- zinc-blende SiGe, Pt incorporated on the Si sublattice, an ordered alloy, charge +1, spin 1/2, about C3v symmetry, nucleus: Pt with 4 Ge at 2.42 to 2.43 Å, part of the defect and with the most spin: HSE06 (remark: transition-metal guests' couplings missed their lab check; sensitive to the k-mesh; much of the isotropic part may be the PAW potential's error; the orbital term is left out, and may be large) A_iso(¹⁹⁵Pt) -254 MHz
- c-silicon, Pt-Sn pair (Pt(Si)–Sn(Si)), charge +1, spin 1/2, about Cs symmetry, nucleus: Pt with 3 Si at 2.34 to 2.35 Å and 1 Sn at 2.59 Å, part of the defect, 2.35 Å from the atom with the most spin: r²SCAN on HSE06 geometries (remark: transition-metal guests' couplings missed their lab check; much of the isotropic part may be the PAW potential's error; the orbital term is left out, and may be large; in a test radical the isotropic part was over 25% off the all-electron value) A_iso(¹⁹⁵Pt) -298 MHz